Computed values

r2SCAN+D3(BJ)-ATM predicts that RbSrCO3F (space group P-6m2) (+2% biaxial strain in the (10-10) plane, other dimensions held) (remark: without LO-TO splitting) has a highest optical phonon frequency at Γ of 1444 cm-1. GGA-PBEsol predicts that monoclinic Mg2Cd4TeSSe4 (space group C2/m) ((001)-plane biaxial strain: -2.25%) (remark: without LO-TO splitting) has a highest optical phonon frequency at Γ of 250 cm-1. MACE-MPA-0 (machine-learned potential) gives CsAuZnTe<sub>2</sub> (space group Cmme, no. 67) (remark: without LO-TO splitting) a highest optical phonon frequency at Γ of 192 cm-1. HSE gives SrNiCuZn (space group R3m) (remark: without LO-TO splitting) a highest optical phonon frequency at Γ of 224 cm-1. HSE gives Cu2Al3 (space group I4/mmm) (remark: without LO-TO splitting) a highest optical phonon frequency at Γ of 267 cm-1. GGA-PBEsol gives In2ZnGeN4 (space group Pm) (remark: without LO-TO splitting) a highest optical phonon frequency at Γ of 684 cm-1. PET-OMat-S (machine-learned potential) predicts that CuSbTe (space group C2/c) (remark: without LO-TO splitting) has a highest optical phonon frequency at Γ of 199 cm-1. r²SCAN predicts that Sr2ZnBiAs (space group Cmc21) (remark: without LO-TO splitting) has a highest optical phonon frequency at Γ of 225 cm-1. GGA-PBEsol predicts that ZnTiO<sub>3</sub> (space group P-1, no. 2) (-1% equibiaxial strain in (001)) (remark: without LO-TO splitting) has a highest optical phonon frequency at Γ of 840 cm-1. HSE gives YSc<sub>3</sub>In<sub>4</sub> (space group I4/mmm, no. 139) (remark: without LO-TO splitting) a highest optical phonon frequency at Γ of 240 cm-1. GGA-PBEsol predicts that InAl<sub>3</sub>Sb<sub>2</sub>As<sub>2</sub> (space group P3m1, no. 156) (remark: without LO-TO splitting) has a highest optical phonon frequency at Γ of 339 cm-1. GGA-PBEsol gives MgIn<sub>2</sub>SeS<sub>3</sub> (space group P1, no. 1) (remark: without LO-TO splitting) a highest optical phonon frequency at Γ of 342 cm-1. PET-OMAD-S (machine-learned potential) gives A15 Zr<sub>3</sub>Au (remark: without LO-TO splitting) a highest optical phonon frequency at Γ of 225 cm-1. GGA-PBEsol gives HfRh (space group Pmma, no. 51) (remark: without LO-TO splitting) a highest optical phonon frequency at Γ of 161 cm-1. PET-OMAD-S (machine-learned potential) predicts that Mo2Si (space group I4/mcm) (+3.6% shear strain between [100] and [001]) (remark: without LO-TO splitting) has a highest optical phonon frequency at Γ of 480 cm-1. PET-OMAD-S (machine-learned potential) gives Ga2AlB2Sb5 (space group R3m) (remark: without LO-TO splitting) a highest optical phonon frequency at Γ of 566 cm-1.